DFT results

compound  system  theory  d(H-As) of the new bond, product [Å]  length of the newly formed As-As bond in the product [Å]
otherwise clean GaAs(110) surface  reaction AsH2* → AsH* + H* (decomposition of an adsorbed fragment; the group's H moves to a surface As atom that is three or more bonds from its site, and its As atom bonds to a surface As atom that is three or more bonds from its site) at two bonded surface atoms (Ga-AsH2 and As-H), periodic surface cell, 1.35 nm²  r2SCAN+rVV10  1.51  2.69